First-principles data

formula; symmetry; system; functional; remark; result; lab value
rhombohedral Tl₆PtSe₂ (011̄5); R3̄, no. 148; -; r2SCAN+rVV10; -; surface energy σ 0.4 J m-2; -
hexagonal Ge₂TeSe (101̄1); P6₃mc, no. 186; -; r2SCAN+rVV10; -; surface energy σ 0.4 J m-2; -
orthorhombic PdCs₄Te₂Cl₂; Cmmm, no. 65; -; r2SCAN+rVV10; -; cell volume per atom 36 Å³ per atom; -
orthorhombic Ga₂P₂HF (010); Pmn2₁, no. 31; -; r2SCAN+rVV10; -; surface energy σ 0.1 J m-2; -
cubic Hg₃Ge₂₃; Pm3̄n, no. 223; -; r2SCAN+rVV10; -; cell volume per atom 23 Å³ per atom; -
hexagonal AlCoThH₂; P6₃/mmc, no. 194; -; DFT-r2SCAN; -; formation energy from the elements -0.4 eV/atom; -
orthorhombic PdSbS; Pca2₁, no. 29; -; r2SCAN+rVV10; -; formation energy from the elements -0.4 eV/atom; -
orthorhombic PdMgSi; Pnma, no. 62; -; DFT-r2SCAN; -; formation energy from the elements -0.6 eV/atom; -
monoclinic Sn₂CuCoY₂ (101); P2₁/m, no. 11; -; DFT-r2SCAN; on (101), N next to Y, H to Cu and Y; "dissociation barrier of adsorbed NH₃ (r2SCAN) 0.77 eV; ETS(NH₃ dissociation, r²SCAN) -0.38 eV; adsorption energy ΔE_ads of NH₃ dissociated into neighboring fragments, calculated with r2SCAN -1.49 eV"; -
triclinic Ac₅Sb₄F₃; P1̄, no. 2; -; r2SCAN+rVV10; -; calculated band gap 0.3 eV; -
tetragonal MoCu₂Te₄; I4̄2m, no. 121; -; DFT-HSE06; -; "calculated smallest valence-to-conduction band separation at the same k-point 0.99 eV; calculated energy gap including spin-orbit interaction 0.70 eV"; -
tetragonal Pt₅Ni₃P₃; I4₁md, no. 109; -; DFT-r2SCAN; -; "shear modulus μ 59 GPa; tensile modulus 163 GPa"; -
tetragonal silicon dicarbide; P4₁2₁2, no. 92; -; DFT-r2SCAN; -; me* 0.83 m₀; -
cubic PtNi₇; Fm3̄m, no. 225; -; DFT-r2SCAN; -; formation energy from the elements 0.0 eV/atom; -
tetragonal LiNa₇ (108); P4/nmm, no. 129; -; DFT-r2SCAN; perhaps lowered by a distortion; surface energy σ 0.2 J m-2; -
CaC6; R-3m; -; r2SCAN+rVV10; -; total magnetic moment per atom 0.0 Bohr magnetons per atom; -
alpha-lithium gallate; -; neutral V_{Ga}; DFT-r2SCAN; -; change in net magnetic moment per vacancy 3 μ_B; -
orthorhombic GeSi₃; Pmma, no. 51; -; r2SCAN+rVV10; -; B0 92 GPa; -
orthorhombic ZrHf₅N₄; Pmmm, no. 47; isolated Cu solute atom; DFT-r2SCAN; -; "enthalpy of dissolution per Cu atom 2.20 eV; ΔH_sol(Cu) at saturation 2.65 eV; Cu solute misfit volume ΔV 13.6 Å3; excess of the dissolution enthalpy at saturation over its element-referenced value 0.45 eV"; -
Na3Mo3Sb2As; P21/m; -; HSEsol; -; calculated band gap 0.2 eV; -
tetragonal Al₂InZr; P4/mmm, no. 123; -; DFT-r2SCAN; -; formation energy from the elements -0.4 eV/atom; -
orthorhombic HgF₂·H₂O; Pnma, no. 62; -; r2SCAN+rVV10; -; "density 6.90 g cm⁻³; energy relative to the most stable decomposition products 31 meV per atom; cohesive energy 3.01 eV/atom"; -
cubic CaCs₂GeCl₆; Fm3̄m, no. 225; -; DFT-r2SCAN; -; "shear modulus μ 16 GPa; tensile modulus 40 GPa"; -
cubic In₃₁GdAs₃₂; P4̄3m, no. 215; -; r2SCAN+rVV10; -; "density 5.60 g cm⁻³; energy relative to the most stable decomposition products 27 meV per atom; cohesive energy 3.26 eV/atom"; -
millerite (nickel(II) sulfide); R3m, no. 160; spin-paired calculation; DFT-r2SCAN; -; formation energy from the elements -0.5 eV/atom; NiS (millerite, R3m): formation enthalpy = -82 kJ/mol (298.15 K)
orthorhombic W₂₃UN₄₈; C222, no. 21; -; r2SCANh; -; cell volume per atom 21 Å³ per atom; -
tetragonal Pt₂ReTa₄; I4/mmm, no. 139; -; DFT-PBEsol; -; B0 258 GPa; -
orthorhombic Hf₃Y₃LaN₈; Cmc2₁, no. 36; -; DFT-r2SCAN; -; B0 184 GPa; -
tetragonal Mg₂Gd₂CaSi₃O₁₂; I4₁/acd, no. 142; -; DFT-r2SCAN; -; B0 158 GPa; -
trigonal Sc₂CoAsI₂ (101̄4); P3m1, no. 156; spin-paired calculation; r2SCAN+rVV10; may be polar; surface energy σ 0.7 J m-2; -
cubic Ni₂CuO₄ (310); Fd3̄m, no. 227; -; DFT-r2SCAN; -; surface energy σ 1.3 J m-2; -
SnSi9; I-4m2; -; r2SCAN+rVV10; -; B0 91 GPa; -